Compound & Space group & Case & Theory & Result \\
\hline
LaBiO$_{2}$Te & I4mm & - & evGW0 from r2SCAN & E$_{g}$^dir (evGW₀) 2.14 eV \\
Y2AlN3 & Pnma & (102) surface & r2SCAN meta-GGA & surface energy per unit area 1.69 J m-2 \\
Hf$_{10}$Ge$_{7}$(20-21) surface & P-31m & - & r2SCAN meta-GGA & workfunction 3.82 eV \\
K$_{2}$Na$_{2}$TlHg$_{2}$VS$_{8}$ & P2 & Ag$_{\mathrm{i}}$ & r2SCAN+rVV10 & Ag–host binding energy for a single guest atom -0.66 eV; ΔV$_{rel}$(Ag_i) 29.0 Å³; difference in total cell magnetic moment (with minus without one interstitial Ag atom) 1 μ_B \\
Bi$_{3}$In$_{2}$O$_{2}$F$_{11}$ & Pnma & - & r2SCAN+rVV10 & volume per atom 13.6 Å³/atom \\
Ba$_{5}$Ti$_{3}$O$_{10}$(O$_{2}$) & Cm & - & r2SCAN+rVV10 & net magnetic moment μ 0.00 μB per atom \\
AsP$_{3}$ & P2$_{1}$/m & - & r2SCAN+rVV10 & volume per atom 20.7 Å³/atom \\
TlIn$_{2}$F$_{7}$ & Immm & - & r2SCAN+rVV10 & net magnetic moment μ 0.00 μB per atom \\